- amorphous SiO2 film surface with an areal OH density of 4.1/nm², reaction O-H* + Ru(cymene)(chd) → O-Ru(chd)(cymene·H)* (Ru(cymene)(chd) = (1,3-cyclohexadiene)(p-cymene)ruthenium) at a full inhibitor layer of acetic acid (bound by AcOH + OH* → C2H3O2* + H2O; 3.4 per nm²), simulation cell cross-section 1.45 nm²: rev-vdW-DF2//r2SCAN+rVV10 (remark: not checked against measurements; an unconfirmed saddle; one patch of a glass that a learned potential made; the slab has a lower form) transition-state energy (relative to the separated reactants) 2.13 eV, activation barrier (from the adsorbed state) 2.90 eV, shift of the transition-state energy by the inhibitor (inhibited less uninhibited surface, each at its best site) 1.87 eV
- gallium antimonide, gallium-site zirconium: r2SCAN+rVV10 (remark: this charge state isn't settled) distance from the Zr atom to its nearest neighbour, Ga (charge -1) 2.81 Å, displacement of the Zr atom from the lattice site (charge -1) 2.45 Å
- gas-phase reaction MoF5 + SiH4 → MoHF4 + SiH3F: r2SCAN-D4//PBE0-D3(BJ) (remark: not checked against measurements) activation enthalpy at 298 K (one step, from separated reactants) 41.1 kJ/mol
- gas-phase dissociative ionization e⁻ + butyrolactone → C4H5O2 (SMILES O=C1[CH]CCO1) + H⁺ + 2 e⁻, parent molecule: γ-butyrolactone: ωB97M-V//ωB97X-D3(BJ) thermochemical threshold energy at 0 K 17.46 eV
- amorphous In-Ga-Zn oxide (In:Ga:Zn = 1:4:1), H atom (neighbours Ga at 1.65 Å (which has 3 O), Ga at 1.88 Å (3 O); nearest O at 2.63 and 2.76 Å) at an O vacancy holding one H (charge 0; as H on metal; the missing O was bonded to 2 Ga and 1 Zn; nearest metals Ga at 1.7 Å, Ga at 2.0 Å, Zn at 2.2 Å, Ga at 3.3 Å and Ga at 3.3 Å): HSE06 on r2SCAN geometries (remark: not checked against measurements; a learned potential made the glass; it may ionize in a larger cell; this form is never the stable one in HSE06) isotropic ¹H hyperfine coupling 85 MHz, principal ¹H hyperfine value (smallest in size) 71.0 MHz, principal ¹H hyperfine value (middle in size) 73.0 MHz, principal ¹H hyperfine value (largest in size) 110 MHz
- amorphous In-Ga-Zn oxide (In:Ga:Zn = 1:1:4), Zn atom (bonded to 4 O at 1.89 to 2.03 Å), defect-free, quenched sample 4: r2SCAN with semicore states (remark: such values missed their lab check; a learned potential made the glass; the sign means little, as η is near 1) quadrupole coupling C_Q of ⁶⁷Zn -22.4 MHz
- nitrogen incorporated in place of oxygen in the amorphous InGaZnO4 network, oxygen site, original nearest neighbors: Ga 1.82 Å, In 2.10 Å, In 2.11 Å: HISS (remark: a learned potential made the glass; not checked against measurements, and a related check on crystals missed; one site in one model) reaction energy of filling the O vacancy (negative if favourable) (from ½N2, charge 0 when empty and -1 when filled, Fermi level at the conduction band minimum) 0.12 eV, reaction energy of filling the O vacancy (negative if favourable) (from ½N2, charge +2 when empty and -1 when filled, Fermi level at the conduction band minimum) -0.90 eV
- HfO2:Ca (3.12 cat%) in the monoclinic P21/c phase with compensating V_O on 1.56% of sites, in-plane cell vectors of the polar phase's (111) plane scaled by 0% biaxial strain, own orientation of lowest energy, one special quasi-random Hf31CaO63 cell: r2SCAN+rVV10 (remark: not checked against measurements; the monoclinic phase is strongly distorted) mean static permittivity (at fixed strain) 25.6, static permittivity normal to the film (at fixed strain, with its long axis at about 55° to the film's normal, its twofold axis at about 55° to the film's normal and the normal within its acute angle) 20.2, mean optical permittivity 4.50, lowest principal static permittivity (at fixed strain) 15.2, middle principal static permittivity (at fixed strain) 21.9, highest principal static permittivity (at fixed strain) 39.5